Calculations on Mg3Be3NiO8 [C2/m] with SCAN (remark: doubtful: the cell and its end members may not have kept one structure) yield a formation energy referenced to the Fm-3m phases of Mg₆NiO₈ and Be₆NiO₈ of 104.8 meV/atom. Calculations on MgBe₅NiO₈ [Immm] with hybrid DFT (HSE06) (remark: doubtful: the cell and its end members may not have kept one structure) yield a formation energy referenced to the Fm-3m phases of Mg₆NiO₈ and Be₆NiO₈ of 55.19 meV/atom.